Computed values

Q³ α-cristobalite SiO<sub>2</sub>(101) surface (4.9 SiOH nm⁻²), band of the O-H stretch of OH bonded to Ru and Si (one mode per cell) at the reacting site before the step O-Ru(EtCp)* + N2H4 → O-Ru(NHNH2)* + EtCpH (earlier: Ru(EtCp)(dmpd) binds at O-H and loses dmpd as Hdmpd; dmpd = 2,4-dimethylpentadienyl), cell area 1.6 nm²; DFT-PBEsol (remark: another conformer than in r2SCAN+rVV10); bond length averaged over the stretching bonds: 0.984 angstrom
β-Si3N4(0001) with 6.0 NH2 and 6.0 NH per nm², band of the antisymmetric N-H stretch of weakly hydrogen-bonded NH2 bonded to Si (3 modes per cell) at the reacting site before the step N-H* + RuCp2 → N-Ru(C5H5)* + CpH, 1.5 nm² cell; r2SCAN+rVV10; bond length averaged over the stretching bonds: 1.011 angstrom; bond-projected interatomic force constant in Cartesian coordinates: 41.8 eV/Å²; hydrogen-bonded H···N separation: 2.24 angstrom
clean (110) surface of molybdenum, band of the antisymmetric C-H stretch of CH3 bonded to Mo and Si (2 modes per cell) at the reacting site before the step Cl* + SiMe3* → SiMe3Cl (earlier: SiMe3Cl dissociates at its bond to Cl), cell area 1.1 nm²; DFT-PBEsol; bond length averaged over the stretching bonds: 1.103 angstrom
otherwise hydrogen-terminated Ge(110) surface, band of the Ge-H stretch of GeH bonded to three Ge (3 modes per cell) at the reacting site after the step BH3(g) → BH2* + H* (at two bonded surface atoms (bare Ge and bare Ge)), cell area 1.4 nm²; rev-vdW-DF2 (remark: the product may have lower forms); bond length averaged over the stretching bonds: 1.556 angstrom
amorphous InGaZnO4 with 6.9 OH per nm², band of the C-C stretch of CH3 bonded to C (mixed with the rock of CH3 bonded to C; the higher in wavenumber of 2 such; one mode per cell) at the reacting site before the step O-AlMe(OiPr)* + H2O → O-Al(OH)(OiPr)* + CH4 (earlier: AlMe2(OiPr) monomer binds at O-H and loses Me as CH4), 1.2 nm² cell; DFT-PBEsol (remark: one small patch, and a learned potential made the glass); bond length averaged over the stretching bonds: 1.515 angstrom
otherwise hydrogen-terminated Si(110) surface, band of the antisymmetric Sn-H stretch of SnH3 bonded to Si (one mode per cell) at the reacting site after the step SnH4(g) → SnH3* + H* (at two bonded surface atoms (bare Si and bare Si)), cell area 1.3 nm²; r2SCAN+rVV10 (remark: the product may have lower forms); bond length averaged over the stretching bonds: 1.716 angstrom; bond-projected interatomic force constant in Cartesian coordinates: 12.4 eV/Å²
Ir(111) surface with a (2×2) overlayer of O in fcc hollows at 0.25 ML coverage, band of the C-C stretch of CH2 bonded to C and Ir (one mode per cell) at the reacting site after the step Ru(EtCp)2 → C14H17Ru* + H* (Ru(EtCp)2 dissociates at a C-H bond of an ethyl's CH3), cell area 1.0 nm²; rev-vdW-DF2 (remark: the product may have lower forms); bond length averaged over the stretching bonds: 1.529 angstrom
bare Ru(0001), band of the C-H stretch of CH bonded to two C and two Ru (one mode per cell) at the reacting site before the step C5H5* → C5H4* + H* (earlier: Cp is adsorbed alone), 1.0 nm² cell; rev-vdW-DF2; bond length averaged over the stretching bonds: 1.097 angstrom
aminated monoclinic HfO<sub>2</sub>(001) with 3.8 bridging NH<sub>2</sub> and 3.8 bridging OH per square nanometre, band of the Mo-O stretch of O bonded to Mo (one mode per cell) at the reacting site after the step N-H* + MoO2Cl2 → N-MoO2Cl* + HCl, cell area 1.1 nm²; r2SCAN+rVV10 (remark: the product may have lower forms); bond length averaged over the stretching bonds: 1.678 angstrom; bond-projected interatomic force constant in Cartesian coordinates: 50.5 eV/Å²
hydroxylated α-Al2O3(0001), with 15.3 bridging OH per nm², band of the antisymmetric C-H stretch of CH2 bonded to two C (mixed with the symmetric C-H stretch of CH3 bonded to C; one mode per cell) at the reacting site after the step O-H* + Ru(EtCp)2 → O-Ru(EtCp)* + EtCpH, 1.4 nm² cell; rev-vdW-DF2 (remark: the product may have lower forms); bond length averaged over the stretching bonds: 1.108 angstrom
hydrogen-terminated diamond (111) surface with one H on each surface C, band of the antisymmetric Hf-N stretch of N bonded to two C and Hf (mixed with the torsion of CH3 bonded to N; skeletal bend at N bonded to two C and Hf; 2 modes per cell) at the reacting site after the step C-H* + Hf(NMe2)4 → C-Hf(NMe2)3* + HNMe2, cell area 0.9 nm²; DFT-PBEsol (remark: the product may have lower forms); bond length averaged over the stretching bonds: 2.034 angstrom
4H-SiC(0001), with one OH on each top Si atom, band of the Mo-O stretch of O bonded to Mo (mixed with the bend of OH bonded to Si; one mode per cell) at the reacting site after the step O-H* + MoO2Cl2 → O-MoO2Cl* + HCl, 1.0 nm² cell; r2SCAN+rVV10 (remark: an idealized termination; the product may have lower forms); bond length averaged over the stretching bonds: 1.690 angstrom; bond-projected interatomic force constant in Cartesian coordinates: 47.3 eV/Å²; band composition (share of the assigned motion): 42 %
(10-10) face of GaN whose topmost Ga atoms each carry one NH<sub>2</sub> and whose topmost N atoms each carry one H, band of the Ga-N stretch of NH bonded to Ga and Si (mixed with the Si-N stretch of NH bonded to Ga and Si; one mode per cell) at the reacting site after the step N-H* + SiMe3(NMe2) → N-SiMe3* + HNMe2, cell area 1.0 nm²; r2SCAN+rVV10 (remark: the product may have lower forms); bond length averaged over the stretching bonds: 1.893 angstrom; bond-projected interatomic force constant in Cartesian coordinates: 12.4 eV/Å²; band composition (share of the assigned motion): 42 %
bare Rh(111), band of the C-C stretch of CH bonded to two C and Ru (the lower in wavenumber of 2 such; one mode per cell) at the reacting site after the step RuCp2 → Ru(C5H5)* + C5H5*, 1.0 nm² cell; rev-vdW-DF2 (remark: the product may have lower forms); bond length averaged over the stretching bonds: 1.432 angstrom
zinc-blende ZnS(110), with one H2S for each top Zn, a third of them split into SH and H, band of the S-H stretch of SH bonded to Zn (one mode per cell) at the reacting site before the step S-H* + HfCl4 → S-HfCl3* + HCl, 1.2 nm² cell; rev-vdW-DF2; bond length averaged over the stretching bonds: 1.359 angstrom
clean (110) surface of tungsten, band of the C-H stretch of CH bonded to two C and W (the highest in wavenumber of 3 such; 2 modes per cell) at the reacting site after the step aniline → NHPh* + H* (aniline dissociates at a bond to H), cell area 1.1 nm²; DFT-PBEsol (remark: the product may have lower forms); bond length averaged over the stretching bonds: 1.095 angstrom
bare Ni(111), band of the symmetric Ni-Mo stretch of Mo bonded to Cl, three Ni and two O (mixed with the motion of the slab's own bonds; one mode per cell) at the reacting site after the step MoO2Cl2 → MoO2Cl* + Cl*, 0.8 nm² cell; r2SCAN+rVV10 (remark: the product may have lower forms); bond length averaged over the stretching bonds: 2.363 angstrom; bond-projected interatomic force constant in Cartesian coordinates: 6.3 eV/Å²; band composition (share of the assigned motion): 35 %
bare (110) surface of GaAs, band of the As-Si stretch of Si bonded to As and three C (one mode per cell) at the reacting site after the step SiMe3(NMe2) → SiMe3* + NMe2*, cell area 1.4 nm²; r2SCAN+rVV10 (remark: the product may have lower forms); bond length averaged over the stretching bonds: 2.382 angstrom; bond-projected interatomic force constant in Cartesian coordinates: 7.0 eV/Å²; band composition (share of the assigned motion): 68 %
clean (110) surface of tantalum, band of the C-C stretch of CH bonded to two C and Ru (mixed with the bend of CH bonded to two C and Ru; the higher in wavenumber of 2 such; 2 modes per cell) at the reacting site after the step RuCp2 → Ru(C5H5)* + C5H5*, cell area 1.2 nm²; DFT-PBEsol (remark: the product may have lower forms); bond length averaged over the stretching bonds: 1.427 angstrom